Within G0W0@ωB97X-D3(BJ)//ωB97X-D3(BJ), gaseous Ni(CO)2(thf) (name: dicarbonyl(tetrahydrofuran)nickel) (remark: not checked against measurements) is found to have an EB of occupied level 19 (numbered from the HOMO, degenerate levels grouped) of 20.6 eV, an EB of occupied level 20 (numbered from the HOMO, degenerate levels grouped) of 20.6 eV, an EB of occupied level 21 (numbered from the HOMO, degenerate levels grouped) of 24.6 eV, an EB of occupied level 22 (numbered from the HOMO, degenerate levels grouped) of 25.8 eV, an EB of occupied level 23 (numbered from the HOMO, degenerate levels grouped) of 32.7 eV and an EB of occupied level 24 (numbered from the HOMO, degenerate levels grouped) of 33.7 eV.

Within optB88-vdW//rev-vdW-DF2, the reaction H2O2* → 2 OH* on Rh(111) precovered with 1.3 hfac per nm² (1.57 nm² cell, hfac: hexafluoroacetylacetonate) (remark: the same calculation in rev-vdW-DF2 missed its lab check on clean surfaces' barriers; the saddle is mainly another motion than the bond's breaking; the clean surface's value is doubtful; the clean surface's cell may differ in width) is found to have an ETS(covered) − ETS(clean), both relative to the gas phase of -0.44 eV.

Within HSE06 on r2SCAN+rVV10 geometries, layered hexagonal ZnO doped with 25 cat% Ca, held flat (lattice-matched in plane to wurtzite (0001), biaxially strained by +1%, one SQS supercell (Zn₃₆Ca₁₂O₄₈)) (remark: not checked against measurements) is found to have an energy difference from the wurtzite film, E − E_film(wurtzite) of 159.8 meV per formula unit.

Within r2SCAN+rVV10//rev-vdW-DF2, Hf(NH2)CpCl3 adsorbed on Hf/N-terminated HfN(100) (remark: the same calculation in rev-vdW-DF2 missed its lab check) is found to have a formation energy E_f with respect to solid hafnium and gaseous CH₄, HCl, NH₃ and H₂ of -4.63 eV.

the abstraction reaction AlH(CH₃)₂ + O → AlH(CH₂)(CH₃) + OH in the gas phase was studied in ωB97X-D3(BJ), where its Hirshfeld atomic charge of aluminum in product 1 equals 0.52 e, its new O–H bond length in the second product equals 0.98 angstrom, its Mayer bond order between the newly bonded O and H atoms in the second product equals 0.99 and its net charge on O in the second product from Hirshfeld population analysis equals -0.17 e.

Within harmonic transition-state theory on rev-vdW-DF2, the reaction Ir(hfac)(CO)2* → Ir(CO)2* + hfac* on Ir(211) precovered with 2.2 B per nm² (1.82 nm² cell, hfac: hexafluoroacetylacetonate) (remark: this method missed its lab check on clean surfaces' barriers; DFT didn't follow the whole path; may be too fast, as any rise to the separated fragments isn't counted) is found to have a log10 of the rate constant of the forward reaction in s⁻¹ at 200 °C of 4.6, a log10 of the rate constant of the forward reaction in s⁻¹ at 300 °C of 6.1, a log10 of the rate constant of the forward reaction in s⁻¹ at 400 °C of 7.1 and a reactive sticking coefficient at 300 °C (log10) of 0.0.

An ordered monolayer of the carboxylic acid C9H18O2 (R-COOH → RCOO* + H*, R = octyl, H* on a surface anion) on bare wurtzite ZnO(101̄0) (2.98 molecules per square nanometre, with 1 in the computational cell) was studied in rev-vdW-DF2 (remark: this kind of calculation missed its lab check; such changes were mostly too negative), where its ΔΦ (vacuum level shift, no band bending) equals -0.78 eV.

A C atom (in C3H9Si; bonded to 3 H and Si; one of 3 alike) of the adsorbed product of the step SiMe3(NMe2) → SiMe3* + NMe2* on bare α-quartz SiO2(0001), closed by siloxane bridges (coverage 0.70 per nm²) was studied in PBEsol ΔSCF on r2SCAN+rVV10 geometries (remark: its lab check passed, but had no case like this; the product may have lower forms), where its C 1s BE (vs. E_vac of the adsorbate-free surface, one-point calibration to experiment) equals 289.58 eV.

Vanadium diffusion by exchange with a vacancy in B₂Hf (P6/mmm, #191) (at a Hf lattice site with a paired Hf vacancy, rich limits bounded by the pure elements or by spontaneously forming vacancies, no competing compounds included) was studied in r²SCAN (remark: this method missed its lab check; may not be converged with the cell's size; diffusion in real samples may be far faster), where its activation energy of diffusion with equilibrium vacancies, Hf-rich equals 10.36 eV and its activation energy of diffusion with equilibrium vacancies, B-rich equals 7.15 eV.

The band of the C-H stretch of CH bonded to two C and two Ru (2 modes per cell) at the reacting site after the step RuCp2 → C10H9Ru* + H* (RuCp2 dissociates at a C-H bond of a ring) on adsorbate-free Ru(0001) (cell area 1.0 nm²) was studied in PBEsol (remark: the product may have lower forms), where its mean bond distance of the stretching bonds equals 1.098 angstrom.

A vacancy of Zn in zinc-blende ZnSe (F-43m) (net spin 1 μB at charge +1 and 0 μB at charge 0) was studied in HSE06 (remark: the same atoms are lower as another defect; from an extrapolated curve; such barriers missed their lab check, and real ones can be far lower), where its classical activation energy for hole capture at charge 0, from the CC diagram equals 0.03 eV and its Marcus-theory energy barrier to hole capture, initial charge 0 equals 0.04 eV.

An O atom (neighbours Ga at 1.80 Å (which has 4 O), Ga at 1.92 Å (5 O), In at 2.10 Å (5 O); 2.4 Å from the defect) at an O vacancy holding one H (charge -1; as H on metal; the missing O was bonded to 1 In and 2 Ga; nearest metals Ga at 1.6 Å, In at 1.7 Å, Ga at 2.2 Å, Ga at 3.3 Å and In at 3.4 Å) in amorphous In-Ga oxide (In:Ga = 1:5) was studied in r²SCAN (remark: not checked against measurements; a learned potential made the glass; metals trap two of the electrons, and in HSE06 such forms are almost never as stable as charge +1; includes a lasting rearrangement of the glass; without the cell's charged background, about 0.2 eV higher per unit of positive charge; with the core hole its sign may differ), where its ΔEB(O 1s, initial state) with respect to the pristine-film O average equals -0.50 eV and its initial-state ΔBE(O 1s) vs. the same atom without the defect equals -1.06 eV.